DFT results

Within r²SCAN, substitutional hafnium (Hf_In) near the interface in an amorphous HfO2-on-In2O3 stack, both layers amorphous (distance from interface 1 into the amorphous In2O3: 3.0 Å) (remark: one site in one model; a metastable level in HSE06; the glass itself may hold the carrier; includes a wider rearrangement of the stack; the same calculation in HSE06 missed its lab check) is found to have a transition level above valence band of amorphous In2O3 (+3/+2) of 0.66 eV.